DFT results

Q: What does LAK on r2SCAN geometries give for an In atom (with a share of the trapped electrons; neighbours O at 2.20, 2.22, 2.23 and 2.25 Å; nearest metal In at 2.91 Å; 1.82 Å from the defect) at an O vacancy holding one H (charge -1; as H on metal; the missing O was bonded to 2 In, 1 Ga and 1 Zn; nearest metals In at 1.8 Å, In at 1.9 Å, In at 2.7 Å, In at 3.3 Å and Ga at 3.6 Å) in amorphous phase of In-Ga-Zn-O with 5:1:3 cation stoichiometry (remark: such values missed their lab check, which had only other elements; a learned potential made the glass; it may ionize in a larger cell; metals trap two of the electrons, and in HSE06 such forms are almost never as stable as charge +1)?
A: The quadrupole coupling C_Q of ¹¹⁵In is 242 MHz and the field-gradient asymmetry η is 0.72.

Q: What does HSE06 ΔSCF on r2SCAN+rVV10 geometries give for a surface O atom (bonded to H and Si, and to Zr of the adsorbate; level with the adsorbate-free surface's top heavy atom) beside the adsorbed product of the step Zr-O-H* + Hf(NMe2)4 → Zr-O-Hf(NMe2)3* + HNMe2 (earlier: ZrCl4 binds at O-H and loses Cl as HCl, then H2O replaces the grafted group's Cl with OH, releasing HCl (three times)) on (101) face of alpha-cristobalite SiO2 carrying 4.9 hydroxyls per square nanometre as single silanols (coverage 0.61 per nm²) (remark: its lab check passed, but had no case like this; the product may have lower forms)?
A: The core-level O 1s binding energy (from the vacuum level of the adsorbate-free surface, calibrated to one measured line) is 539.42 eV and the core-level O 1s binding-energy shift (relative to the substrate's own line) is 1.47 eV.

Q: What does HSE06 on r2SCAN+rVV10 geometries give for rock-salt AlN co-doped with 8.33 at.% Zn and 4.17 at.% Ta (cation basis) (stress-free, one quasi-random Al42Zn4Ta2N48 cell) (remark: not checked against measurements)?
A: The highest filled level relative to the wurtzite phase's (aligned at the anions) is 0.76 eV and the lowest empty level relative to the wurtzite phase's (aligned at the anions) is -0.60 eV.

Q: What does HSE06 on r2SCAN geometries give for an O atom (bonded to 2 In and 1 Ga; 3.18 Å from the defect) at an O vacancy holding one H (charge +1; as H on metal; the missing O was bonded to 2 In and 1 Ga; nearest metals In at 2.0 Å, In at 2.1 Å, Ga at 2.8 Å, In at 3.1 Å and Ga at 3.2 Å) in amorphous ternary oxide containing indium and gallium in a mole ratio of 2 to 1 (remark: such values missed their lab check; a learned potential made the glass; includes a lasting rearrangement of the glass)?
A: The quadrupole coupling C_Q of ¹⁷O is 3.89 MHz.

Task: estimate the r2SCAN-D4//PBE0-D3(BJ) result for the gas-phase reaction Al(CH3CH(CH2)CH3)2(hfac) → AlH(CH3CH(CH2)CH3)(hfac) + CH3C(CH2)CH3 (hfac: hexafluoroacetylacetonate) (remark: the same calculation in ωB97M-V missed its lab check on main-group barriers).
Answer: activation enthalpy at 298 K (one step) 167.1 kJ/mol

Q: What does PBEsol ΔSCF on r2SCAN geometries give for a P-on-N substitution in beta-Si3N4 [No. 176] (charge 0, on the N site with 3 Si at 1.73 to 1.74 Å, atom: P with 3 Si at 2.09 to 2.10 Å, part of the defect) (remark: such values missed their lab check, which had only other elements)?
A: The core-level P 2p binding-energy shift (relative to P on Si's site at charge +1) is -5.91 eV.

Q: What does r2SCAN+rVV10 give for the reaction Hf(MeCp)2Me(OMe) → Hf(MeCp)2(OMe)* + Me* (Hf(MeCp)2Me(OMe) = methoxo(methyl)bis(methylcyclopentadienyl)hafnium) at a full inhibitor layer of butylphosphonic acid (bound by BuPO3H2 → PC4H10O3* + ½ H2; 5.4 per nm²) on clean Cu(111) surface (1.48 nm² cell) (remark: not checked against measurements; a surface atom is drawn up, over an unknown barrier; from a constrained structure, not a true saddle; the inhibitors move aside, over an unknown barrier; the top may be a constrained point on the way into the layer)?
A: The transition-state energy (relative to the separated reactants) is 2.78 eV and the shift of the transition-state energy by the inhibitor (inhibited less uninhibited surface, each at its best site) is 3.41 eV.

Task: estimate the a collision-limit estimate on ωB97M-V//PBE0-D3(BJ) result for the gas-phase reaction MoF5(NH2) → MoF5 + NH2 (remark: not checked against measurements).
Answer: log10 of an upper bound on the high-pressure rate constant in s⁻¹ (200 °C) -3.0, log10 of an upper bound on the high-pressure rate constant in s⁻¹ (300 °C) 0.8 and log10 of an upper bound on the high-pressure rate constant in s⁻¹ (400 °C) 3.5

Task: estimate the HSE06 on r2SCAN geometries result for an O atom (neighbours Ga at 1.87 Å (which has 4 O), In at 2.13 Å (4 O), In at 2.15 Å (4 O); 3.08 Å from the defect) at an O vacancy (charge +1; the missing O was bonded to 1 In, 1 Ga and 1 Zn; nearest metals Zn at 1.9 Å, In at 2.1 Å, Ga at 2.1 Å, Ga at 3.1 Å and Zn at 3.7 Å) in amorphous InGaZnO4 of low density (4.75 g/cm³) (remark: not checked against measurements; a learned potential made the glass; this form is never the stable one in HSE06).
Answer: isotropic ¹⁷O hyperfine coupling -109 MHz, principal ¹⁷O hyperfine value (smallest in size) -95.0 MHz, principal ¹⁷O hyperfine value (middle in size) -95.0 MHz and principal ¹⁷O hyperfine value (largest in size) -136 MHz

Task: estimate the ωB97M-V//ωB97X-D3(BJ) result for the gas-phase dissociative ionization e⁻ + Zn(iPr) → Zn + iPr⁺ + 2 e⁻ (remark: not checked against measurements).
Answer: thermochemical threshold energy at 0 K 7.50 eV

Task: estimate the HSE06 on r2SCAN geometries result for an O atom (bonded to 2 In and 1 Ga at 1.79 to 2.20 Å) in amorphous In-Ga-Zn oxide (In:Ga:Zn = 2:1:3) (defect-free, quenched sample 2) (remark: such values missed their lab check; a learned potential made the glass).
Answer: quadrupole coupling C_Q of ¹⁷O 5.17 MHz

Q: What does HISS give for an As dangling bond (backed by one Al, one Ga and one In) near the interface of Al2O3 on As-terminated In0.5Ga0.5As(001) (1.0 Å into the In0.5Ga0.5As from interface 2, the lower As-terminated (001) face of In0.5Ga0.5As against Al2O3, total charge +1, reaction: As-H + H on an anion → bare As + H2) (remark: one path at one site in one model; the bonds that change differ from those named; an end point may not be fully relaxed; the path dips below its start; not checked against measurements)?
A: The reaction energy (final less initial state) is 0.81 eV.

Task: estimate the r2SCAN on HSE06 geometries result for Cu at an interstitial site in sapphire (Al2O3) (charge +3, spin 1, about S6 symmetry, nucleus: Al with 6 O at 1.81 to 2.12 Å, 3.73 Å from the atom with the most spin, mean of 6 alike).
Answer: quadrupole coupling eQVzz/h of ²⁷Al 3.88 MHz and net spin on the atom (in its Voronoi cell) 0.002 electrons

Task: estimate the PBEsol ΔSCF on r2SCAN+rVV10 geometries result for a surface W atom (bonded to 10 W, and to 2 C of the adsorbate; 0.1 Å above the adsorbate-free surface's top heavy atom) beside intact adsorbed pyrrole on bare W(110) (coverage 0.88 per nm²) (remark: its lab check passed, but had no case like this).
Answer: core-level W 4f7/2 binding energy (from the Fermi level, calibrated to one measured line) 31.49 eV and core-level W 4f7/2 binding-energy shift (relative to the substrate's own line) 0.10 eV

Q: What does PBEsol give for rock salt ZnO with Li on 25% of the cation sites and Sc on 25% of the cation sites (stress-free, one quasi-random Zn24Li12Sc12O48 cell) (remark: not checked against measurements)?
A: The lattice constant a is 4.280 Å.

Task: estimate the r2SCAN result for an In atom (neighbours O at 2.16, 2.20, 2.20, 2.31 and 2.44 Å; H at 1.86 Å; nearest metal In at 3.09 Å; 1.86 Å from the defect) at interstitial H (charge -1; as H on metal; nearest metals In at 1.9 Å, In at 2.2 Å, In at 2.5 Å, In at 2.6 Å and Zn at 3.2 Å) in amorphous phase of In-Ga-Zn-O with 4:1:1 cation stoichiometry (remark: such values missed their lab check, which had only other elements; a learned potential made the glass; usually not the lowest form at this charge; includes a lasting rearrangement of the glass).
Answer: quadrupole coupling C_Q of ¹¹⁵In 261 MHz and field-gradient asymmetry η 0.70

Q: What does r2SCAN with HSE06 band edges give for a Zn-on-Cu substitution in cuprite (Cu2O) (remark: a further charge may be stable; this method missed its lab check)?
A: The highest stable charge is 1 e and the lowest stable charge is 0.00 e.

Task: estimate the r2SCAN result for C at the asymmetric 104° grain boundary (2 -3 5)/(-1 0 -1) in MnP-type NiSi (lowest arrangement found, 3.16 solute atoms per nm²) (remark: not checked against measurements; the solute changed the boundary's structure; a lower structure may exist; may depend on the cell's size).
Answer: segregation energy from its most stable site in bulk NiSi (negative if bound) (mean per solute atom) -2.15 eV

Task: estimate the HSE06 result for an As-on-O substitution in baddeleyite-type HfO2 (on the O site with 3 Hf neighbours at a mean 2.08 Å, net spin 0 μB at charge +7 and 1 μB at charge +6) (remark: it has rearranged away from the named sites; one charge is never the lowest (negative U); an unsure charge correction; the carrier changes its orbital on the way; the host also self-traps holes; such barriers missed their lab check, and real ones can be far lower).
Answer: classical capture barrier from the configuration-coordinate curves (hole capture at charge +6) 0.00 eV and Marcus capture barrier (hole capture at charge +6) 0.00 eV

Task: estimate the rev-vdW-DF2 result for solid Ti(C4H9O)(C6H6NO)2(OiPr) (C4H9O has SMILES CC(C)C[O-], C6H6NO has SMILES [O-]Cc1ccccn1) (molecular crystal, space group P21/c, 4 formula units per primitive cell).
Answer: density 1.316 g/cm³ and lattice constant along the unique axis 12.376 Å

Task: estimate the scalar-relativistic MP2 result for the La–La pair (neutral atoms, isolated) (lowest electronic state found, relative to the separate atoms) (remark: not checked against measurements).
Answer: interaction energy (1.5 Å apart) 56.08 eV, interaction energy (1.6 Å apart) 37.62 eV, interaction energy (1.8 Å apart) 16.02 eV, interaction energy (2 Å apart) 5.410 eV, interaction energy (2.2 Å apart) 0.137 eV and interaction energy (2.4 Å apart) -2.037 eV

Q: What does detailed balance with unit sticking on r2SCAN+rVV10//rev-vdW-DF2 give for CH3NCH2 adsorbed on the Rh(111) surface (remark: the same calculation in rev-vdW-DF2 missed its lab check on binding energies; the slab's lower magnetic state isn't used)?
A: The log10 of the desorption rate constant in s⁻¹ (200 °C) is -3.0, the log10 of the desorption rate constant in s⁻¹ (300 °C) is 0.6 and the log10 of the desorption rate constant in s⁻¹ (400 °C) is 3.2.

Task: estimate the HISS result for a near-interfacial O vacancy in the am-Al2O3/ZnO(11-20) heterostructure (2.3 Å into the ZnO from interface 1, total charge +1, reaction: H in the O vacancy → the vacancy + H on a nearby anion) (remark: one path at one site in one model; not checked against measurements).
Answer: forward barrier 1.83 eV

Q: What does LC-ωPBE-D3(BJ)/SMD//B3LYP-D4 give for the aqueous cleavage of the Si-N bond of Si(OH)3-NHSiH3 (a cluster model of silicon nitride) by water (helped by F⁻) (3 further explicit waters, etchant at 1 mol/L, direct path with no adduct) (remark: this method missed its lab check)?
A: The Gibbs energy of the reactant complex relative to the separated reactants (25 °C) is 14.9 kJ/mol, the Gibbs energy of the transition state relative to the separated reactants (Si-O forms, Si-N breaks and H transfer, 25 °C) is 79.3 kJ/mol and the Gibbs energy of the product complex relative to the separated reactants (25 °C) is -10.4 kJ/mol.